Calculated properties

Within r²SCAN+rVV10, the etch step (*O)2SiF2 + CF4(g) → (*O)SiF3 + *OCF3 (CF4 breaking the Si-O back bond) on amorphous SiO2 with 4.1 F per nm² (at the Si that starts bonded to F at 1.56, F at 1.58, O at 1.60 and O at 1.61 Å, whose 1.61 Å bond breaks, 1.45 nm² cell) (remark: one patch of a glass that a learned potential made; one site of one small amorphous model; the surface is metastable, as it has a lower form) is found to have a change in the cell's outward dipole (at the transition state, from the surface before the step) of 0.70 e Å and a change in the cell's outward dipole (with the products adsorbed, from the surface before the step) of -0.14 e Å.
perovskite SrTiO3 with 2 Ba for Sr in 8 formula units (one quasi-random cell, stress-free, space group Cm, pseudocubic axes a ≤ b ≤ c) was studied in r²SCAN+rVV10 (remark: not checked against measurements; omits the quantum motion that keeps real SrTiO3 non-polar; includes local shifts around the defects), where its mean polar displacement of Ti along a equals 0.030 Å, its mean polar displacement of Ti along b equals 0.065 Å and its mean polar displacement of Ti along c equals 0.065 Å.
Within PBE0-D3(BJ)/SMD//B3LYP-D4, the breaking of the Si-N bond of the SiN_x model cluster SiF3-NHSiH3 by the HF/H3O⁺ pair in water (reactants plus 3 explicit H2O, preformed etchant complex conc. 1 M, associative mechanism) (remark: this method missed its lab check; rough, as its top isn't a saddle; ωB97M-V's Si-N barriers are far below those from measured etch rates) is found to have a Gibbs energy barrier at 25 °C (largest rise from the reactants or any minimum reached first, even off the path) of 54.5 kJ/mol and a log10 of the Eyring rate per bond in s⁻¹ (25 °C, 1 mol/L of preassociated etchant) of 3.2.
polar orthorhombic (Pca21) Hf0.5Zr0.5O2 with La on 6.25% of the cation sites and compensating vacancies on 1.56% of the O sites ((001) epitaxial film, biaxial strain of -2%, alloy modelled by one Hf15Zr15La2O63 SQS, spatially uniform switching by oxygen transit through the metal planes, via Pbcm) was studied in PBEsol (remark: the same calculation in r2SCAN+rVV10 missed its lab check; real films switch at far lower fields), where its intrinsic coercive field from the path's steepest slope (forward) equals 17.4 MV/cm and its intrinsic coercive field from the path's steepest slope (backward) equals 16.3 MV/cm.